Relaxed structures from a DFT study of the As vacancy at the As core of the Lomer edge dislocation in GaAs (F-43m)

They can include metastable forms and reference structures, such as a clean host or a free molecule. Learned potentials proposed many of the starting structures, and made any amorphous part.

The defect in the dipole's cell (As279Ga280, charge +1), relaxed in r2SCAN:
559
Lattice="19.9079 -20.1493 -2.0116 19.9108 20.1493 1.9971 0 0 16.0337" pbc="T T T"
Ga 19.948 -18.018 -0.006
As 22.04 -16.579 -0.009
As 18.072 -16.525 -0.009
Ga 20.435 -12.292 0.037
Ga 24.41 -12.285 -0.023
Ga 16.588 -12.118 -0.032
Ga 12.66 -11.966 -0.013
As 26.479 -10.885 -0.012
As 22.411 -10.825 -0.025
As 10.64 -10.67 -0.005
As 14.678 -10.667 -0.011
As 18.593 -10.729 -0.046
Ga 8.648 -6.682 -0.006
Ga 12.617 -6.687 -0.014
Ga 16.515 -6.612 -0.038
Ga 24.361 -6.521 -0.038
Ga 28.444 -6.389 -0.017
Ga 32.568 -6.384 -0.014
As 10.634 -5.373 -0.009
As 6.739 -5.234 -0.005
As 14.532 -5.245 -0.016
As 18.289 -4.978 0.008
As 22.334 -5.007 -0.032
As 26.323 -4.995 -0.02
As 34.683 -4.983 -0.014
As 30.505 -4.864 -0.014
Ga 9.399 -1.244 -0.005
Ga 11.833 -1.243 -0.004
Ga 1.538 -0.753 -0.001
Ga 5.553 -0.832 -0.002
Ga 15.665 -0.801 -0.006
Ga 19.679 -0.703 0.006
Ga 23.719 -0.684 -0.011
Ga 37.32 -0.707 -0.014
Ga 27.815 -0.62 -0.011
Ga 33.226 -0.627 -0.013
Ga 20.323 -6.218 0.353
As 19.552 -19.417 1.997
Ga 22.261 -15.166 2.001
Ga 18.284 -15.12 2.002
As 20.325 -13.714 2.018
As 24.332 -13.739 1.989
As 16.502 -13.506 1.981
Ga 18.511 -9.393 1.984
Ga 22.476 -9.399 1.979
Ga 26.495 -9.401 1.995
Ga 30.517 -9.404 1.993
Ga 10.627 -9.333 2.001
Ga 14.638 -9.334 2.001
As 8.617 -8.019 2
As 12.636 -8.018 1.998
As 16.59 -7.931 1.999
As 20.467 -7.934 2.032
As 24.457 -7.933 1.996
As 28.501 -7.879 1.992
Ga 10.623 -4.04 1.996
Ga 6.849 -3.873 1.999
Ga 14.394 -3.879 1.992
Ga 18.134 -3.567 2.043
Ga 22.115 -3.566 2.017
Ga 26.209 -3.533 1.988
Ga 34.824 -3.527 1.99
Ga 30.517 -3.369 1.99
As 8.797 -2.523 1.996
As 12.448 -2.523 1.994
As 5.124 -2.224 2.001
As 16.083 -2.192 2.004
As 20.04 -2.122 2.002
As 24.054 -2.11 1.99
As 36.987 -2.126 1.989
As 28.209 -2.031 1.989
As 32.819 -2.031 1.99
Ga 8.178 1.904 2.002
Ga 13.04 1.919 1.999
Ga 4.051 2.086 2.003
Ga 17.171 2.116 2
Ga 21.19 2.165 1.999
Ga 25.129 2.213 1.995
Ga 35.922 2.196 1.988
Ga 28.798 2.683 1.992
Ga 32.265 2.682 1.991
As 10.61 3.109 2
As 6.234 3.461 2.002
As 14.984 3.475 1.999
As 19.094 3.594 1.998
As 23.072 3.647 1.997
As 26.775 3.934 1.993
As 34.29 3.932 1.99
As 30.532 4.279 1.993
Ga 8.584 7.719 1.996
Ga 12.624 7.722 1.998
Ga 16.706 7.871 1.998
Ga 20.705 7.906 1.996
Ga 24.607 8.013 1.994
Ga 28.529 8.176 1.991
As 10.598 9.243 2
As 14.621 9.267 1.999
As 18.687 9.338 1.998
As 22.617 9.397 1.995
As 26.518 9.472 1.994
Ga 24.652 13.58 1.994
Ga 16.759 13.677 1.998
Ga 20.775 13.67 1.996
As 18.821 15.115 1.997
As 22.791 15.104 1.995
Ga 19.947 -18.019 4.001
As 22.044 -16.585 4.004
As 18.068 -16.53 4.004
Ga 20.439 -12.269 4.002
Ga 24.428 -12.293 3.998
Ga 16.55 -12.151 3.999
Ga 12.639 -11.979 4.003
As 26.504 -10.888 3.999
As 18.538 -10.763 4.002
As 22.446 -10.82 3.999
As 10.624 -10.675 4.005
As 14.648 -10.681 4.003
Ga 8.638 -6.679 4.005
Ga 12.601 -6.679 4.004
Ga 16.496 -6.564 4.004
Ga 20.36 -6.45 4.03
Ga 24.378 -6.47 3.999
Ga 28.466 -6.382 3.997
Ga 32.579 -6.382 3.996
As 10.62 -5.365 4.004
As 6.733 -5.23 4.005
As 14.506 -5.225 4.005
As 18.345 -5.024 4.009
As 22.318 -5.019 4.002
As 26.352 -4.976 3.999
As 34.689 -4.98 3.996
As 30.519 -4.859 3.997
Ga 9.4 -1.248 4
Ga 11.835 -1.247 3.999
Ga 1.539 -0.754 4.007
Ga 5.553 -0.833 4.006
Ga 15.66 -0.799 4.01
Ga 19.682 -0.714 4.01
Ga 23.72 -0.688 4.001
Ga 37.319 -0.708 3.994
Ga 27.816 -0.622 3.995
Ga 33.227 -0.627 3.995
As 7.751 0.52 4.004
As 13.467 0.536 4.003
As 3.677 0.683 4.007
As 17.544 0.708 4.002
As 21.584 0.76 4.001
As 25.62 0.819 3.996
As 35.425 0.809 3.993
As 29.285 1.341 3.995
As 31.772 1.343 3.995
Ga 10.611 4.638 4.002
Ga 6.393 4.908 4.003
Ga 14.824 4.918 4.003
Ga 18.883 5.02 4.001
Ga 22.856 5.064 4
Ga 26.689 5.309 3.997
Ga 34.392 5.317 3.986
Ga 30.542 5.584 3.995
As 8.57 6.215 4.002
As 12.643 6.218 4.003
As 16.79 6.417 4.002
As 20.816 6.482 4.001
As 24.675 6.635 3.998
As 28.529 6.84 3.995
As 32.554 6.845 3.989
Ga 14.638 10.756 4.003
Ga 18.687 10.783 4.002
Ga 22.616 10.79 4
Ga 26.524 10.816 3.999
As 16.675 12.218 4.003
As 20.673 12.247 4.001
As 24.57 12.214 3.999
As 12.622 12.271 4.004
Ga 19.01 16.546 4.001
Ga 22.984 16.516 4
As 21.094 17.991 4
As 19.552 -19.418 6.005
Ga 22.257 -15.157 6.004
Ga 18.289 -15.111 6.005
As 20.328 -13.687 6.004
As 24.342 -13.745 6.003
As 16.482 -13.525 6.006
Ga 18.524 -9.37 6.005
Ga 22.461 -9.375 6.003
Ga 26.5 -9.398 6.002
Ga 10.62 -9.334 6.009
Ga 14.629 -9.337 6.007
As 8.613 -8.019 6.01
As 12.63 -8.019 6.008
As 16.581 -7.934 6.007
As 20.468 -7.91 6.004
As 24.461 -7.93 6.003
As 28.507 -7.878 6.002
Ga 10.618 -4.033 6.009
Ga 6.849 -3.87 6.009
Ga 14.386 -3.861 6.008
Ga 18.151 -3.597 6.005
Ga 22.124 -3.576 6.004
Ga 26.22 -3.516 6.002
Ga 34.826 -3.525 6.001
Ga 30.524 -3.365 6.001
As 8.794 -2.516 6.009
As 12.44 -2.513 6.009
As 5.123 -2.224 6.011
As 16.1 -2.2 6.006
As 20.044 -2.131 6.005
As 24.056 -2.109 6.004
As 36.988 -2.125 5.999
As 28.22 -2.022 6.003
As 32.822 -2.028 6
Ga 8.179 1.903 6.009
Ga 13.034 1.92 6.006
Ga 4.054 2.081 6.014
Ga 17.171 2.115 6.005
Ga 21.19 2.164 6.004
Ga 25.129 2.21 6.003
Ga 35.916 2.194 5.999
Ga 28.798 2.682 5.999
Ga 32.265 2.686 5.996
As 10.61 3.111 6.007
As 6.235 3.462 6.008
As 14.982 3.474 6.006
As 19.094 3.594 6.005
As 23.072 3.646 6.004
As 26.775 3.933 6.001
As 34.291 3.937 5.992
As 30.531 4.281 5.999
Ga 8.596 7.715 6.009
Ga 12.63 7.721 6.008
Ga 16.708 7.87 6.006
Ga 20.704 7.905 6.005
Ga 24.603 8.011 6.003
Ga 28.518 8.171 6.002
As 10.61 9.242 6.009
As 14.626 9.267 6.007
As 18.688 9.338 6.006
As 22.614 9.396 6.003
As 26.511 9.471 6.003
Ga 24.648 13.581 6.003
Ga 16.763 13.677 6.007
Ga 20.775 13.67 6.005
As 18.823 15.116 6.006
As 22.789 15.105 6.004
Ga 19.947 -18.018 8.009
As 22.044 -16.584 8.004
As 18.068 -16.53 8.005
Ga 20.439 -12.269 8.007
Ga 24.429 -12.293 8.008
Ga 16.55 -12.151 8.012
Ga 12.639 -11.98 8.012
As 26.504 -10.888 8.006
As 18.538 -10.763 8.009
As 22.446 -10.82 8.007
As 10.624 -10.675 8.013
As 14.648 -10.681 8.011
Ga 8.638 -6.679 8.014
Ga 12.601 -6.679 8.012
Ga 16.496 -6.565 8.009
Ga 20.361 -6.45 7.978
Ga 24.379 -6.47 8.006
Ga 28.466 -6.382 8.007
Ga 32.579 -6.382 8.005
As 10.62 -5.365 8.013
As 6.732 -5.23 8.014
As 14.506 -5.225 8.011
As 18.345 -5.024 8
As 22.317 -5.019 8.005
As 26.352 -4.976 8.006
As 34.689 -4.98 8.005
As 30.519 -4.858 8.006
Ga 9.399 -1.246 8.018
Ga 11.835 -1.246 8.018
Ga 1.539 -0.755 8.017
Ga 5.556 -0.836 8.016
Ga 15.659 -0.798 8.002
Ga 19.683 -0.713 8
Ga 23.721 -0.686 8.006
Ga 37.318 -0.707 8.003
Ga 27.819 -0.619 8.009
Ga 33.224 -0.626 8.006
As 7.751 0.524 8.016
As 13.467 0.537 8.01
As 3.679 0.678 8.017
As 17.544 0.709 8.008
As 21.584 0.761 8.007
As 25.621 0.821 8.01
As 35.421 0.808 8.003
As 29.288 1.346 8.007
As 31.776 1.349 8.005
Ga 10.614 4.636 8.013
Ga 6.4 4.902 8.014
Ga 14.826 4.918 8.01
Ga 18.882 5.019 8.009
Ga 22.854 5.063 8.008
Ga 26.684 5.307 8.006
Ga 34.377 5.3 8.004
Ga 30.532 5.578 8.007
As 8.576 6.211 8.013
As 12.646 6.217 8.012
As 16.791 6.416 8.01
As 20.815 6.482 8.009
As 24.671 6.634 8.007
As 28.522 6.836 8.006
As 32.544 6.835 8.005
Ga 10.615 10.745 8.013
Ga 14.64 10.756 8.012
Ga 18.688 10.783 8.011
Ga 22.615 10.789 8.008
Ga 26.521 10.815 8.008
As 16.676 12.218 8.011
As 20.672 12.247 8.009
As 24.568 12.213 8.007
As 12.626 12.272 8.012
Ga 19.01 16.547 8.01
Ga 22.983 16.516 8.009
As 21.093 17.991 8.009
As 19.551 -19.417 10.013
Ga 22.261 -15.166 10.007
Ga 18.284 -15.119 10.008
As 20.325 -13.714 9.99
As 24.332 -13.738 10.017
As 16.502 -13.506 10.031
Ga 18.51 -9.393 10.027
Ga 22.477 -9.399 10.027
Ga 26.495 -9.401 10.01
Ga 30.517 -9.404 10.009
Ga 10.627 -9.333 10.016
Ga 14.637 -9.335 10.013
As 8.617 -8.019 10.019
As 12.636 -8.018 10.018
As 16.589 -7.932 10.014
As 20.467 -7.934 9.975
As 24.457 -7.933 10.009
As 28.501 -7.879 10.011
Ga 10.623 -4.039 10.021
Ga 6.849 -3.874 10.021
Ga 14.394 -3.879 10.024
Ga 18.134 -3.567 9.967
Ga 22.115 -3.565 9.99
Ga 26.21 -3.532 10.016
Ga 34.823 -3.526 10.01
Ga 30.517 -3.369 10.013
As 8.797 -2.523 10.021
As 12.448 -2.523 10.024
As 5.125 -2.225 10.021
As 16.083 -2.192 10.007
As 20.04 -2.122 10.008
As 24.055 -2.109 10.017
As 36.986 -2.126 10.008
As 28.21 -2.029 10.015
As 32.818 -2.03 10.01
Ga 8.179 1.906 10.02
Ga 13.04 1.92 10.016
Ga 4.054 2.082 10.018
Ga 17.171 2.117 10.01
Ga 21.19 2.166 10.01
Ga 25.129 2.214 10.013
Ga 35.916 2.195 10.006
Ga 28.799 2.685 10.012
Ga 32.266 2.687 10.013
As 10.611 3.111 10.018
As 6.234 3.464 10.021
As 14.984 3.475 10.015
As 19.094 3.595 10.014
As 23.072 3.648 10.013
As 26.776 3.936 10.012
As 34.291 3.938 10.016
As 30.533 4.283 10.016
Ga 8.597 7.716 10.018
Ga 12.63 7.721 10.016
Ga 16.708 7.87 10.015
Ga 20.704 7.905 10.013
Ga 24.602 8.011 10.012
Ga 28.518 8.17 10.011
As 10.61 9.242 10.017
As 14.626 9.266 10.016
As 18.688 9.338 10.015
As 22.614 9.396 10.012
As 26.511 9.471 10.012
Ga 24.648 13.581 10.012
Ga 16.763 13.677 10.016
Ga 20.775 13.67 10.014
As 18.823 15.116 10.014
As 22.789 15.105 10.013
Ga 20.324 -6.213 11.648
Ga 19.947 -18.017 12.016
As 22.04 -16.579 12.017
As 18.072 -16.525 12.018
Ga 20.435 -12.292 11.972
Ga 24.41 -12.285 12.03
Ga 16.587 -12.119 12.043
Ga 12.66 -11.966 12.029
As 26.479 -10.885 12.016
As 22.41 -10.824 12.031
As 10.639 -10.67 12.023
As 14.677 -10.667 12.025
Ga 8.648 -6.682 12.026
Ga 12.617 -6.687 12.03
Ga 24.361 -6.52 12.042
Ga 28.444 -6.389 12.021
Ga 32.568 -6.384 12.015
As 10.634 -5.373 12.026
As 6.739 -5.234 12.025
As 14.531 -5.245 12.031
As 18.289 -4.977 12.002
As 22.335 -5.005 12.039
As 26.324 -4.994 12.024
As 34.682 -4.982 12.014
As 30.505 -4.864 12.016
Ga 9.399 -1.244 12.022
Ga 11.833 -1.243 12.021
Ga 1.539 -0.754 12.024
Ga 5.553 -0.832 12.024
Ga 15.665 -0.801 12.018
Ga 19.679 -0.702 12.004
Ga 23.719 -0.684 12.018
Ga 37.319 -0.708 12.011
Ga 27.815 -0.62 12.016
Ga 33.226 -0.627 12.014
As 7.75 0.523 12.023
As 13.471 0.536 12.019
As 3.676 0.684 12.025
As 17.543 0.712 12.016
As 21.585 0.764 12.015
As 25.62 0.822 12.017
As 35.424 0.809 12.012
As 29.284 1.343 12.015
As 31.772 1.343 12.014
Ga 10.611 4.638 12.023
Ga 6.393 4.909 12.026
Ga 14.825 4.919 12.02
Ga 18.883 5.02 12.018
Ga 22.855 5.064 12.018
Ga 26.689 5.311 12.017
Ga 34.392 5.317 12.021
Ga 30.542 5.585 12.02
As 8.57 6.215 12.024
As 12.644 6.218 12.021
As 16.791 6.417 12.02
As 20.815 6.482 12.018
As 24.674 6.635 12.017
As 28.529 6.841 12.018
As 32.554 6.846 12.021
Ga 14.638 10.756 12.02
Ga 18.687 10.783 12.019
Ga 22.616 10.789 12.017
Ga 26.524 10.816 12.016
As 16.675 12.218 12.02
As 20.673 12.247 12.018
As 24.57 12.213 12.016
As 12.622 12.271 12.021
Ga 19.009 16.546 12.019
Ga 22.984 16.515 12.018
As 21.093 17.99 12.018
As 18.593 -10.729 12.057
Ga 16.515 -6.612 12.052
As 19.552 -19.416 14.022
Ga 22.243 -15.154 14.021
Ga 18.304 -15.108 14.021
As 24.333 -13.75 14.02
As 20.328 -13.675 14.021
As 16.495 -13.522 14.023
Ga 21.952 -9.369 14.02
Ga 26.356 -9.402 14.019
Ga 30.471 -9.405 14.018
Ga 10.692 -9.327 14.026
Ga 14.814 -9.317 14.024
Ga 19.12 -9.28 14.023
As 8.657 -8.027 14.027
As 12.744 -8.036 14.025
As 16.889 -7.987 14.024
As 24.193 -7.998 14.019
As 28.418 -7.891 14.019
Ga 10.623 -4.035 14.025
Ga 6.849 -3.871 14.026
Ga 14.387 -3.873 14.025
Ga 18.163 -3.559 14.022
Ga 22.09 -3.539 14.021
Ga 26.211 -3.527 14.019
Ga 34.823 -3.527 14.017
Ga 30.517 -3.369 14.018
As 8.797 -2.52 14.025
As 12.446 -2.516 14.025
As 5.124 -2.224 14.028
As 16.092 -2.201 14.023
As 20.041 -2.095 14.022
As 24.05 -2.111 14.02
As 36.987 -2.126 14.015
As 28.21 -2.028 14.019
As 32.818 -2.03 14.017
Ga 8.178 1.904 14.027
Ga 13.04 1.919 14.024
Ga 4.051 2.086 14.029
Ga 17.172 2.117 14.022
Ga 21.188 2.164 14.021
Ga 25.129 2.214 14.021
Ga 35.922 2.196 14.016
Ga 28.797 2.683 14.019
Ga 32.264 2.683 14.017
As 10.611 3.11 14.025
As 6.234 3.461 14.027
As 14.984 3.474 14.024
As 19.094 3.595 14.023
As 23.07 3.646 14.022
As 26.775 3.935 14.02
As 34.29 3.932 14.017
As 30.532 4.279 14.021
Ga 8.584 7.719 14.03
Ga 12.624 7.722 14.026
Ga 16.706 7.871 14.024
Ga 20.705 7.906 14.022
Ga 24.606 8.013 14.021
Ga 28.528 8.177 14.023
As 10.598 9.243 14.026
As 14.621 9.267 14.024
As 18.687 9.338 14.023
As 22.617 9.397 14.021
As 26.518 9.472 14.021
Ga 24.652 13.58 14.021
Ga 16.759 13.677 14.025
Ga 20.775 13.67 14.023
As 18.821 15.115 14.023
As 22.791 15.104 14.022
As 7.75 0.523 16.031
As 13.471 0.536 16.028
As 3.676 0.683 16.033
As 17.543 0.712 16.028
As 21.584 0.764 16.027
As 25.62 0.821 16.024
As 35.425 0.809 16.019
As 29.285 1.342 16.022
As 31.773 1.343 16.021
Ga 10.612 4.636 16.03
Ga 6.395 4.902 16.031
Ga 14.825 4.918 16.028
Ga 18.883 5.019 16.027
Ga 22.854 5.063 16.026
Ga 26.688 5.31 16.023
Ga 34.386 5.306 16.021
Ga 30.539 5.581 16.024
As 8.57 6.212 16.03
As 12.643 6.217 16.029
As 16.79 6.417 16.028
As 20.815 6.482 16.026
As 24.673 6.634 16.024
As 28.528 6.839 16.024
As 32.552 6.839 16.022
Ga 14.621 10.756 16.029
Ga 18.685 10.783 16.027
Ga 22.624 10.79 16.025
Ga 26.548 10.818 16.024
As 16.666 12.216 16.028
As 20.675 12.245 16.026
As 24.585 12.21 16.024
As 12.593 12.268 16.029
Ga 19.009 16.546 16.027
Ga 22.983 16.516 16.026
As 21.093 17.991 16.026
